{"formula": "ZrMoSe4", "sg": "P-6m2, No. 187", "case": "Te substitutional on Se (Te_Se) (next to 3 Zr), 1 of 16 replaced", "xc": "rVV10", "remark": "doubtful: the average over energy may be far from the value at the Fermi level itself, and can even change the other way", "density of states within about 0.4 eV of the Fermi level [states/eV per atom]": 0.292}
{"formula": "Al2Cu", "sg": "Immm", "case": "(001) surface, 8.3 Å film", "xc": "RPBE", "computed band gap [eV]": 0.00, "lab value": "bulk Al2Cu (Al2Cu type, I4/mcm): band gap 0 eV (a metal, no gap)"}